rev-vdW-DF2 gives an ordered monolayer of the amine C6H7N (R-NH2 → RNH2*, R = phenyl) on bare tetragonal SrTiO3(001), TiO2-ended (2.2 molecules per nm², 2 per cell) (remark: this kind of calculation missed its lab check; such changes were mostly too negative) a change in work function on coating (the step in the vacuum level, with no band bending) of -1.27 eV.

rev-vdW-DF2 predicts that an ordered monolayer of the thiol C6HF5S (R-SH → RS* + ½ H2, R = pentafluorophenyl) on bare Ni(111) (remark: not checked against measurements; a small difference, which magnifies errors; at one density or more, a lower structure may have been missed) has a reaction energy per added molecule (on going from 2.75 to 3.21 per nm², negative if favourable) of -2.1 eV.

PBEsol gives a cluster of 6 indium atoms on an octahedrally coordinated (1T) HfS₂ monolayer (most stable configuration found, no reaction with the surface) (remark: the same calculation in r2SCAN+rVV10 missed its lab check; a larger cell may hold a lower, longer shape) a binding energy per atom against isolated adatoms (positive if bound) of -0.26 eV, an energy to detach one atom as an isolated adatom of -0.57 eV, a binding energy per atom against free atoms (positive if bound) of 2.25 eV, an energy to split into adsorbed clusters of 4 and 2 atoms of -0.76 eV and an energy to split into adsorbed clusters of 3 and 3 atoms of -0.83 eV.

rev-vdW-DF2 gives a 4-atom Pd cluster on bare rutile TiO2(110) (unreacted with the surface) (remark: the same calculation in r2SCAN+rVV10 missed its lab check; depends on the slab's thickness) an energy of the heaped or upright form less the flat-lying form of 0.08 eV.

rev-vdW-DF2 predicts that an ordered monolayer of the phosphonic acid C6H6F9O3P (R-PO(OH)2 → RPO3H* + H*, R = 1H,1H,2H,2H-perfluorohexyl, H* on a surface anion) on unmodified WO₃(001) in the monoclinic phase (1-molecule cell, 1.84 molecules/nm²) (remark: not checked against measurements; protons moved, so the layer isn't quite the equation's product) has a reaction energy per molecule (from the uncoated surface and the gas, negative if favourable) of -2.47 eV and a reaction energy per area (from the uncoated surface and the gas, negative if favourable) of -4.6 eV/nm².

r2SCAN-D4//ωB97X-D3(BJ) predicts that electron-impact polar dissociation of Cr(C₆H₆) gas to Cr⁻ + C₆H₆⁺ (remark: not checked against measurements) has a thermochemical threshold energy at 0 K of 8.96 eV.

r2SCAN+rVV10 on rev-vdW-DF2 geometries gives an ordered monolayer of the phosphonic acid C8H19O3P (R-PO(OH)2 → RPO3H* + ½ H2, R = octyl) on bare WC(0001), ending in W (1-molecule cell, 3.42 molecules/nm²) (remark: not checked against measurements) a reaction energy per molecule (from the uncoated surface and the gas, negative if favourable) of -3.22 eV and a work function of the uncoated surface of 5.14 eV.

rev-vdW-DF2 predicts that the band of the symmetric Si-N stretch of NH bonded to two Si (mixed with the rock of SiH3 bonded to N; skeletal bend at SiH3 bonded to N; one mode per cell) at the reacting site after the step N-H* + SiH3(NiPr2) → N-SiH3* + HNiPr2 on β-Si₃N₄(0001) with 6.0 NH₂/nm² and 6.0 NH/nm² (slab model with a cell area of 1.5 nm²) (remark: not checked against measurements; the product may have lower forms) has an infrared intensity (per cell, field normal to the surface) of 10 km/mol.

rev-vdW-DF2 predicts that the RhF₆* → RhF₅* + F* elementary reaction on Si-terminated MnP-type RhSi ((011) facet, axes b < a < c) with an Cl precoverage of 7.6 per nm² (periodic surface cell of 1.58 square nanometres) (remark: this method missed its lab check on clean surfaces' barriers; the layer rearranges into a higher form than its reference, and a lower one may exist) has an energy of the transition state less that on the clean surface, both relative to the gas of 1.84 eV.

HSE06 gives boron replacing aluminum in GaAlSb₂ (P4̄m2, No. 115) (chemically ordered alloy) an only stable charge of 0.00 e.

rev-vdW-DF2 predicts that the band of the Si-O stretch of OH bonded to Si (mixed with the motion of the slab's own bonds; the higher in wavenumber of 2 such; 3 modes per cell) at the reacting site before the step O-Hf(C5H5)2Cl* + H2O → O-Hf(C5H5)2(OH)* + HCl (earlier: HfCp2Cl2 binds at O-H and loses Cl as HCl) on (101) surface of α-cristobalite SiO₂ with 4.9 Q³ silanols/nm² (slab model with a cell area of 1.6 nm²) (remark: such values missed their lab check in r2SCAN+rVV10) has a harmonic wavenumber (intensity-weighted mean) of 929 cm-1.

PBEsol on HSE06 geometries gives a Ga vacancy with added 2 H (charge -1; 2.9 Å into the amorphous InGa3Zn2O8 from the interface; nearest its centre are H at 1.0 Å, H at 1.1 Å and O at 1.7 Å) in a stack of bilayer of a-HfO₂ on top of a-InGa₃Zn₂O₈ (remark: atoms' shifts narrowly missed their lab check; one small model of the interface; includes a wider rearrangement of the stack) an initial-state O 1s binding-energy shift caused by the defect (one atom 1.7 Å from the defect's centre, the lower in value of 2 sorts there) of 0.31 eV, an initial-state O 1s binding-energy shift caused by the defect (one atom 1.7 Å from the defect's centre, the higher in value of 2 sorts there) of 0.68 eV, an initial-state O 1s binding-energy shift caused by the defect (one atom 2.0 Å from the defect's centre) of -0.65 eV, an initial-state O 1s binding-energy shift caused by the defect (one atom 2.2 Å from the defect's centre) of -0.84 eV, an initial-state Ga 2p binding-energy shift caused by the defect (one atom 2.5 Å from the defect's centre) of 0.42 eV and an initial-state O 1s binding-energy shift caused by the defect (one atom 2.9 Å from the defect's centre) of 0.45 eV.

r2SCAN with half a core hole predicts that an O atom (of a hydroxyl; neighbours In at 2.26 Å (which has 5 O), In at 2.26 Å (6 O), In at 2.30 Å (5 O); H at 1.020 Å; 1.02 Å from the defect) at interstitial H (charge +1; as a hydroxyl; nearest metals In at 2.6 Å, In at 2.6 Å, In at 2.6 Å, In at 2.8 Å and Zn at 2.8 Å) in a-InZnO (In:Zn = 5:1) (spectral broadening 1 eV, measured ZnO peak used as the energy calibration standard) (remark: such values missed their lab check; a learned potential made the glass; includes a lasting rearrangement of the glass) has an onset of the O K-edge absorption (where the cross-section reaches 0.25 Mb) of 532.68 eV, a centroid of the O K-edge absorption (over 528 to 548 eV) of 539.75 eV, a peak energy of the O K-edge absorption (1st of 3 peaks) of 534.0 eV, a peak energy of the O K-edge absorption (2nd of 3 peaks) of 537.2 eV and a peak energy of the O K-edge absorption (3rd of 3 peaks) of 540.4 eV.

binary-encounter-Bethe (BEB) theory on G0W0 levels//ωB97X-D3(BJ) gives gaseous TeH(OMe) (name: hydrido(methoxo)tellurium) (remark: not checked against measurements) a total electron-impact ionization cross section at 10 eV of 0.435 Å², a total electron-impact ionization cross section at 12 eV of 1.13 Å², a total electron-impact ionization cross section at 15 eV of 2.47 Å², a total electron-impact ionization cross section at 20 eV of 4.77 Å², a total electron-impact ionization cross section at 30 eV of 7.90 Å² and a total electron-impact ionization cross section at 50 eV of 10.2 Å².

r2SCAN predicts that a Ga atom (bonded to 4 O; 3.78 Å from the defect) at an O vacancy holding one H (charge -1; as H on metal; the missing O was bonded to 1 In and 2 Ga; nearest metals In at 1.8 Å, Ga at 2.0 Å, Ga at 2.2 Å, Ga at 3.3 Å and Ga at 3.5 Å) in a-InGaO (In:Ga = 1:5) (remark: such values missed their lab check; a learned potential made the glass; metals trap two of the electrons, and in HSE06 such forms are almost never as stable as charge +1) has a quadrupole coupling C_Q of ⁷¹Ga of 22.5 MHz and a field-gradient asymmetry η of 0.77.

r2SCAN + transition-state theory with a kT/h prefactor predicts that a Ge dangling bond with mixed back-bonding (two Si, one Ge) near SiO₂-covered relaxed Si₀.₅Ge₀.₅(001) (1.4 Å into the Si0.5Ge0.5 from interface 1, total charge 0, reaction: Ge-F + H2O → Ge-OH + HF) (remark: one path at one site in one model; not checked against measurements) has a log10 of the zero-point-corrected forward rate per second (at 125 °C) of 0.2, a log10 of the zero-point-corrected forward rate per second (at 400 °C) of 5.7, a log10 of the zero-point-corrected reverse rate per second (at 125 °C) of 2.4 and a log10 of the zero-point-corrected reverse rate per second (at 400 °C) of 6.9.